Compound  Space group  Case  Theory  Remark  Result
MoSi2 (moly disilicide)  I4/mmm  free-standing 2.27 nm thick (110) film, thickness of 10 atomic planes  PBEsol on rescaled r2SCAN geometries  this method missed its lab check on elements' work functions  work function 4.22 eV
baddeleyite-type hafnium dioxide  -  Sc–Al complex (Sc_Hf–Al_Hf), charge -1, spin 1/2, about C1 symmetry, nucleus: Hf with 7 O at 2.04 to 2.25 Å, 6.7 Å from the atom with the most spin  hybrid DFT (HSE06)  this charge is never the stable one; the isotropic part lacks core polarization  isotropic ¹⁷⁷Hf hyperfine coupling a 1.33 MHz; axial ¹⁷⁷Hf hyperfine coupling b (A∥ = a + 2b) 0.17 MHz